{"compound": "Ti4Ru3Ir", "space_group": "Pmmm, #47", "method": "r²SCAN", "interband part of Im ε(ω) at a photon energy of 0.5 eV": 41, "interband part of Im ε(ω) at a photon energy of 0.75 eV": 30, "interband part of Im ε(ω) at a photon energy of 1 eV": 22, "interband part of Im ε(ω) at a photon energy of 1.25 eV": 19, "interband part of Im ε(ω) at a photon energy of 1.5 eV": 20, "interband part of Im ε(ω) at a photon energy of 2 eV": 34}
{"compound": "Sr(PF6)Cl", "space_group": "R3m, #160", "method": "HSE", "calculated Eg^dir [eV]": 7.02, "calculated band gap including spin-orbit coupling [eV]": 6.98}
{"compound": "Sn2OF2", "space_group": "C2/m, #12", "method": "r²SCAN+rVV10", "energy above hull (E_hull) [meV atom⁻¹]": 83, "crystal binding energy relative to isolated atoms [eV per atom]": 4.28, "calculated density [g/cc]": 5.38, "ΔHf (incl. SOC) [eV per atom]": -1.959, "lab value": "density 5.11 g/cm³ (single crystal, measured density)"}
{"compound": "PrAgAs2", "space_group": "Pnma", "method": "r²SCAN", "plasma frequency [eV]": 2.25, "square root of the mean-square Fermi velocity [×10⁵ m/s]": 6.12, "product of resistivity and mean free path [×10⁻¹⁶ Ω m²]": 63.1, "minimum unscreened plasma frequency [eV]": 0.69, "highest plasma frequency ωp in any direction [eV]": 3.16, "resistivity–mean free path product along the best axis [×10⁻¹⁶ Ω m²]": 34.5}
{"compound": "RbAlBP2O8(OH)", "space_group": "P21/c, #14", "method": "r²SCAN", "formation enthalpy [eV per atom]": -2.54}
{"compound": "ZrFe3Zn9", "space_group": "C2/m", "method": "r²SCAN", "ρλ along the worst axis [×10⁻¹⁶ Ω m²]": 23.9, "transport spin polarization [%]": -3}
{"compound": "LaNiCuSi2", "space_group": "I-4m2, #119", "method": "r²SCAN", "average QTAIM atomic volume of La [Å3]": 20.1, "average QTAIM atomic volume of Ni [Å3]": 14.4, "average QTAIM atomic volume of Cu [Å3]": 14.0, "average QTAIM atomic volume of Si [Å3]": 17.2}
{"compound": "Mg7Ga2Al2", "space_group": "P-1, #2", "method": "r²SCAN", "Fermi-level DOS projected onto Ga 4s orbitals (per eV per Ga atom)": 0.080, "Fermi-level DOS projected onto Ga 4p orbitals (per eV per Ga atom)": 0.48, "Fermi-level DOS projected onto Al 3p orbitals (per eV per Al atom)": 0.48}
{"compound": "K3Sm2ErTe6", "space_group": "C2/m, #12", "method": "r²SCAN+rVV10", "formation enthalpy [eV per atom]": -1.66}
{"compound": "ErInSnCl6", "space_group": "P312, #149", "method": "r²SCAN+rVV10", "me* (DOS) [mₑ]": 2.7, "effective conduction band density of states (300 K) [cm^-3]": 1.1e+20, "gap to the next-higher conduction band [eV]": 0.12, "effective mass of a hole (m*h) [mₑ]": 1.6, "valence band DOS mass [mₑ]": 1.8, "300 K effective density of valence-band states NV [cm^-3]": 6.2e+19}
{"compound": "C10H8Cl2N2S2Si", "space_group": "P-1, #2", "method": "r²SCAN + SOC", "spin-orbit-induced spin splitting in the valence band [meV]": 0.00, "k-linear spin-splitting coefficient of the valence band [eV Å]": 0.00, "magnitude of the conduction-band spin splitting [meV]": 0.00, "conduction-band spin-splitting coefficient α [eV Å]": 0.00}
{"compound": "Hf2RhCu", "space_group": "P4/mmm", "method": "r²SCAN", "B0 [GPa]": 165}
{"compound": "barium nickel vanadate (BaNi2V2O8)", "space_group": "R-3, #148", "method": "r²SCAN+U", "me* in the ab plane [mₑ]": 4.3, "electron effective mass along c [mₑ]": 36}
{"compound": "C8H4CaO4", "space_group": "P21/c, #14", "method": "r²SCAN+rVV10", "average QTAIM atomic volume of Ca [Å3]": 11.4, "average QTAIM atomic volume of H [Å3]": 7.2, "average QTAIM atomic volume of C [Å3]": 9.8, "average QTAIM atomic volume of O [Å3]": 15.3}
{"compound": "Ti2NbMo", "space_group": "Cmcm, #63", "method": "r²SCAN", "interband part of Im ε(ω) at a photon energy of 3 eV": 18, "interband part of Im ε(ω) at a photon energy of 5 eV": 12}
{"compound": "Cu6IrO8Br", "space_group": "Fm-3m", "method": "r²SCAN", "ratio of bulk to shear moduli (K/G)": 2.70, "compressional wave velocity [km s⁻¹]": 6.13, "transverse elastic wave velocity vt [km s⁻¹]": 3.05, "Debye sound velocity vD [km s⁻¹]": 3.42, "Debye temp. [K]": 450, "minimum lattice thermal conductivity [W/m·K]": 1.3}
{"compound": "TlAg3HfS4", "space_group": "P-43m, #215", "method": "r²SCAN+rVV10", "formation enthalpy [eV per atom]": -0.66}
{"compound": "Sr2Ag2Ga", "space_group": "C2/m", "method": "r²SCAN", "4d-projected electron count per Ag site in the occupied bands": 9.9, "occupied Ag 4d band centre relative to EF [eV]": -5.05, "4s-projected electron count per Ga site in the occupied bands": 1.6, "occupied Ga 4s band centre relative to EF [eV]": -6.04, "4p-projected electron count per Ga site in the occupied bands": 2.9, "occupied Ga 4p band centre relative to EF [eV]": -1.88}
{"compound": "Ir2FeAl", "space_group": "Fm-3m, #225", "system": "193Ir Mössbauer effect", "method": "r²SCAN", "chemical isomer shift of Ir relative to iridium metal [mm/s]": -0.38, "Ir quadrupole splitting [mm/s]": 0.00}
{"compound": "Y2CuZn", "space_group": "P4/mmm, #123", "method": "r²SCAN", "λ_dip (reflectance) [nm]": 430, "reflectance R(λ_dip) [%]": 38}
{"compound": "Rh2PtCu", "space_group": "R3m, #160", "method": "r²SCAN", "formation enthalpy [eV per atom]": -0.02}
{"compound": "Y4InSnC2", "space_group": "P-6m2, #187", "method": "r²SCAN", "volume per atom [Å3/atom]": 22.8}
{"compound": "gallium(III) sulfide (Ga2S3)", "space_group": "Cmc21, #36", "method": "r²SCAN+rVV10", "ratio of bulk to shear moduli (K/G)": 2.02, "compressional wave velocity [km s⁻¹]": 4.34, "transverse elastic wave velocity vt [km s⁻¹]": 2.37, "Debye sound velocity vD [km s⁻¹]": 2.64, "Debye temp. [K]": 290, "minimum lattice thermal conductivity [W/m·K]": 0.69}
{"compound": "Bi2Rh2O7 pyrochlore", "method": "r²SCAN", "unscreened Drude plasma energy [eV]": 2.27, "lowest plasmon energy [eV]": 8.93, "percentage of solar radiation absorbed by an opaque slab [%]": 70, "VLT (10 nm film) [%]": 77, "mean ε2 over 800–2500 nm (interband only, no Drude term)": 8.3}